Compound & Case & Theory & Remark & Isotropic ²⁵Mg hyperfine coupling a [MHz] & Axial ²⁵Mg hyperfine coupling b (A∥ = a + 2b) [MHz] \\
\hline
MgO & Na-Na pair (NaMg–NaMg), charge -1, spin 1/2, about C2v symmetry, nucleus: Mg with 6 O at 2.09 to 2.11 Å, 3.43 Å from the atom with the most spin, mean of 2 alike & r2SCAN on HSE06 geometries & HSE06, which gave the structure, may spread the hole too far; the isotropic part lacks core polarization & 0.71 & -0.08 \\